Simulation summary

| Formula | Case | Theory | Remark | Result |
|---|---|---|---|---|
| amorphous phase of In-Ga-Zn-O with 1:3:2 cation stoichiometry | Ga atom (bonded to 4 O at 1.80 to 1.93 Å), defect-free, quenched sample 2 | LAK on r2SCAN geometries | such values missed their lab check; a learned potential made the glass | ⁷¹Ga QCC (C_Q) 27.3 MHz |
| amorphous InGaZnO4 of low density (5.53 g/cm³) | Ga atom (bonded to 4 O at 1.80 to 1.96 Å), defect-free, quenched sample 3 | HSE06 on r2SCAN geometries | such values missed their lab check; a learned potential made the glass | ⁷¹Ga QCC (C_Q) 18.3 MHz |
| amorphous phase of In-Ga-Zn-O with 3:2:1 cation stoichiometry | Ga atom (bonded to 4 O; 3.86 Å from the defect) at an O vacancy (charge +2; the missing O was bonded to 2 In and 1 Ga; nearest metals In at 2.0 Å, In at 2.4 Å, Ga at 2.6 Å, Ga at 3.0 Å and Ga at 3.4 Å) | DFT (r2SCAN) | such values missed their lab check; a learned potential made the glass; the sign means little, as η is near 1 | ⁷¹Ga QCC (C_Q) -28.9 MHz; asymmetry parameter of the nuclear quadrupole interaction 0.96 |
| amorphous Ga$_2$O$_3$ | Ga atom (bonded to 5 O; 2.84 Å from the defect) at interstitial H (charge -1; as H on metal; nearest metals Ga at 1.6 Å, Ga at 2.0 Å, Ga at 2.7 Å, Ga at 2.8 Å and Ga at 3.2 Å) | DFT (r2SCAN) | such values missed their lab check; a learned potential made the glass; usually not the lowest form at this charge | ⁷¹Ga QCC (C_Q) 17.2 MHz; asymmetry parameter of the nuclear quadrupole interaction 0.44 |
| amorphous phase of In-Ga-Zn-O with 2:3:1 cation stoichiometry | Ga atom (bonded to 5 O at 1.84 to 2.08 Å), defect-free, quenched sample 2 | HSE06 on r2SCAN geometries | such values missed their lab check; a learned potential made the glass | ⁷¹Ga QCC (C_Q) -16.6 MHz |
| amorphous In-Ga oxide (In:Ga = 1:5) | Ga atom (bonded to 5 O; to 4 O without the defect; 2.44 Å from the defect) at an O vacancy (charge +2; the missing O was bonded to 3 Ga; nearest metals Ga at 1.7 Å, Ga at 2.1 Å, Ga at 2.2 Å, Ga at 2.4 Å and Ga at 3.2 Å) | DFT (r2SCAN) | such values missed their lab check; a learned potential made the glass | ⁷¹Ga QCC (C_Q) -9.1 MHz; asymmetry parameter of the nuclear quadrupole interaction 0.46 |
| amorphous In-Ga-Zn oxide (In:Ga:Zn = 1:4:1) | Ga atom (bonded to 4 O; 3.34 Å from the defect) at an O vacancy (charge +2; the missing O was bonded to 1 In and 2 Ga; nearest metals Ga at 2.4 Å, In at 2.5 Å, Ga at 2.9 Å, Ga at 2.9 Å and Ga at 3.3 Å) | LAK on r2SCAN geometries | such values missed their lab check; a learned potential made the glass; the sign means little, as η is near 1 | ⁷¹Ga QCC (C_Q) -18.1 MHz |
| a-Ga-Zn-O (cation ratio Ga:Zn = 5:1) | Ga atom (bonded to 4 O; 3.14 Å from the defect) at interstitial H (charge -1; as H on metal; nearest metals Ga at 1.6 Å, Ga at 2.1 Å, Ga at 3.0 Å, Ga at 3.1 Å and Zn at 3.3 Å) | LAK on r2SCAN geometries | such values missed their lab check; a learned potential made the glass; usually not the lowest form at this charge; includes a lasting rearrangement of the glass; the sign means little, as η is near 1 | ⁷¹Ga QCC (C_Q) -19.0 MHz |
| amorphous phase of In-Ga-Zn-O with 1:2:1 cation stoichiometry | Ga atom (with a share of the trapped electrons; neighbours O at 1.84, 1.91 and 1.97 Å; nearest metal In at 2.55 Å; 2.6 Å from the defect) at an O vacancy holding one H (charge -1; as H on metal; the missing O was bonded to 1 In, 1 Ga and 1 Zn; nearest metals In at 2.0 Å, Zn at 2.1 Å, Ga at 2.6 Å, Ga at 3.2 Å and Zn at 3.5 Å) | LAK on r2SCAN geometries | such values missed their lab check; a learned potential made the glass; metals trap two of the electrons, and in HSE06 such forms are almost never as stable as charge +1; includes a lasting rearrangement of the glass | ⁷¹Ga QCC (C_Q) 28.2 MHz; asymmetry parameter of the nuclear quadrupole interaction 0.28 |
| a-Ga-Zn-O (cation ratio Ga:Zn = 1:1) | Ga atom (neighbours O at 1.80, 1.82, 1.83 and 1.88 Å; nearest metal Ga at 2.90 Å; 2.25 Å from the defect) at interstitial H (charge +1; as a hydroxyl; nearest metals Ga at 2.2 Å, Zn at 2.4 Å, Zn at 2.5 Å, Zn at 2.6 Å and Ga at 2.7 Å) | HSE06 on r2SCAN geometries | such values missed their lab check; a learned potential made the glass | ⁷¹Ga QCC (C_Q) -13.5 MHz; asymmetry parameter of the nuclear quadrupole interaction 0.50 |
| amorphous In-Ga-Zn oxide (In:Ga:Zn = 1:1:4) | Ga atom (bonded to 4 O; 3.85 Å from the defect) at an O vacancy holding one H (charge +1; as H on metal; the missing O was bonded to 1 In and 3 Zn; nearest metals Zn at 1.7 Å, Zn at 1.9 Å, In at 2.2 Å, Zn at 2.5 Å and Ga at 3.6 Å) | HSE06 on r2SCAN geometries | such values missed their lab check; a learned potential made the glass | ⁷¹Ga QCC (C_Q) -17.7 MHz |
| a-In-Ga-O (cation ratio In:Ga = 1:1) | Ga atom (with a share of the trapped electrons; neighbours O at 1.92, 1.99, 2.06 and 2.16 Å; nearest metal Ga at 2.56 Å; 1.7 Å from the defect) at an O vacancy (charge 0; the missing O was bonded to 1 In and 2 Ga; nearest metals Ga at 1.7 Å, Ga at 1.7 Å, In at 2.5 Å, In at 2.9 Å and Ga at 3.2 Å) | DFT (r2SCAN) | such values missed their lab check; a learned potential made the glass | ⁷¹Ga QCC (C_Q) -18.1 MHz; asymmetry parameter of the nuclear quadrupole interaction 0.50 |
| amorphous phase of In-Ga-Zn-O with 2:1:1 cation stoichiometry | Ga atom (bonded to 4 O; 3.85 Å from the defect) at an O vacancy (charge +2; the missing O was bonded to 3 In and 1 Zn; nearest metals Zn at 2.1 Å, In at 2.2 Å, In at 2.8 Å, In at 2.9 Å and Ga at 3.1 Å) | DFT (r2SCAN) | such values missed their lab check; a learned potential made the glass; includes a lasting rearrangement of the glass | ⁷¹Ga QCC (C_Q) 14.0 MHz; asymmetry parameter of the nuclear quadrupole interaction 0.45 |
| a-Ga-Zn-O (cation ratio Ga:Zn = 1:2) | Ga atom (neighbours O at 1.83, 1.83, 1.84 and 1.88 Å; nearest metal Zn at 3.06 Å; 2.4 Å from the defect) at interstitial H (charge +1; as a hydroxyl; nearest metals Ga at 2.4 Å, Zn at 2.5 Å, Zn at 2.5 Å, Zn at 2.6 Å and Zn at 2.8 Å) | HSE06 on r2SCAN geometries | such values missed their lab check; a learned potential made the glass; includes a lasting rearrangement of the glass | ⁷¹Ga QCC (C_Q) 11.9 MHz; asymmetry parameter of the nuclear quadrupole interaction 0.11 |